Calculated properties

SiC (space group #216), [111] tensile deformation with full transverse and shear relaxation by DFT-r2SCAN -> Young's modulus E in the linear elastic regime 569 GPa
AlAs (space group F-43m), in tension along [100], other stresses relaxed by DFT-r2SCAN -> Young's modulus E in the linear elastic regime 81 GPa
Pd (space group #225), [110] tensile deformation with full transverse and shear relaxation by DFT-r2SCAN (remark: a lower, probably false magnetic state was set aside) -> Young's modulus E in the linear elastic regime 118 GPa
Mo (space group #229), compressive loading in the [110] direction, uniaxial stress state by DFT-r2SCAN -> Young's modulus E in the linear elastic regime 295 GPa
Rh (space group #225), [100] tensile deformation with full transverse and shear relaxation by DFT-r2SCAN -> Young's modulus E in the linear elastic regime 331 GPa
W (space group #229), [211] tensile deformation with full transverse and shear relaxation by DFT-r2SCAN -> Young's modulus E in the linear elastic regime 419 GPa
TiN (space group Fm-3m), in compression along [111], other stresses relaxed by DFT-r2SCAN -> Young's modulus E in the linear elastic regime 458 GPa
HfO2 (space group #14), baddeleyite, a < b < c, β = 100°, uniaxial tensile stress along [001] by DFT-r2SCAN -> Young's modulus E in the linear elastic regime 203 GPa
Pt2Si (space group I4/mmm), in tension along [110], other stresses relaxed by DFT-r2SCAN -> Young's modulus E in the linear elastic regime 339 GPa
LiNbO3 (space group #161), structure type LiNbO3, tensile axis ∥ [10-11], other σij = 0 by DFT-r2SCAN -> Young's modulus E in the linear elastic regime 179 GPa